First-principles data

Calculations on α-quartz-type aluminium phosphate (+3% uniaxial strain along [11-20]) with DFT (LDA) yield a strain energy of 1.786 meV atom⁻¹ and a σ_uniaxial (tensile > 0) of 1.540 GPa.
With MACE-MPA-0 (machine-learned potential), we obtain for zinc telluride (+0.75% biaxial strain in the (001) plane) a strain energy of 0.569 meV atom⁻¹ and an average in-plane stress (σ_xx + σ_yy)/2 (tensile > 0) of 0.404 GPa.
Calculations on barium strontium chloride (BaSr₂Cl₆) in P-6 (-3% biaxial strain in the (0001) plane) with DFT (r2SCAN) yield a strain energy of 12.22 meV atom⁻¹ and an average in-plane stress (σ_xx + σ_yy)/2 (tensile > 0) of -2.442 GPa.
Calculations on manganese gallium aluminum germanide (Mn₂GaAl₂Ge) in P4mm (-0.8% biaxial strain in the (001) plane) with MACE-MPA-0 (machine-learned potential) yield a strain energy of 0.963 meV atom⁻¹ and an average in-plane stress (σ_xx + σ_yy)/2 (tensile > 0) of -1.322 GPa.
Calculations on Ta3NbO10 in Pm (-1% uniaxial strain along [010]) with MACE-MPA-0 (machine-learned potential) (remark: doubtful) yield a strain energy of 2.746 meV atom⁻¹ and a σ_uniaxial (tensile > 0) of -5.966 GPa.
Calculations on barium zirconium titanium oxide (Ba₂ZrTiO₆) in Pmm2 (+3% biaxial strain in the (001) plane, other dimensions held) with rigid-ion Morse (force field) (remark: doubtful) yield a strain energy of 28.72 meV atom⁻¹ and an average in-plane stress (σ_xx + σ_yy)/2 (tensile > 0) of 10.14 GPa.
Calculations on WGeSi₂O₈ in C2/m (+0.5% uniaxial strain along [010]) with PET-OMat-S (machine-learned potential) yield a strain energy of 0.287 meV atom⁻¹ and a σ_uniaxial (tensile > 0) of 1.984 GPa.
With DFT-PBEsol, we obtain for PtNi₃GeSi₃ in Pm (+1.5% uniaxial strain along [100]) (remark: doubtful) a strain energy of 1.600 meV atom⁻¹.
Calculations on W₃Ge₂Si₄ in Fmm2 (+1.6% biaxial strain in the (010) plane) with DFT-PBEsol yield a strain energy of 11.55 meV atom⁻¹ and an average in-plane stress (σ_xx + σ_yy)/2 (tensile > 0) of 7.993 GPa.
With DFT-PBEsol, we obtain for ScGeSe₂I in I-4m2 (-1.6% biaxial strain in the (001) plane) a strain energy of 3.191 meV atom⁻¹ and an average in-plane stress (σ_xx + σ_yy)/2 (tensile > 0) of -1.126 GPa.
With CHGNet 0.3.0+D3(BJ) (machine-learned potential), we obtain for Ga₄Se₃S in P3m1 (+2.4% shear strain between [11-20] and [0001]) a strain energy of 0.143 meV atom⁻¹ and a shear stress of 0.088 GPa.
Calculations on ScAgBr4 in P2/m (-0.8% uniaxial strain along [001]) with PET-MAD-S 1.6+D3(BJ) (machine-learned potential) yield a strain energy of 0.218 meV atom⁻¹ and a σ_uniaxial (tensile > 0) of -0.301 GPa.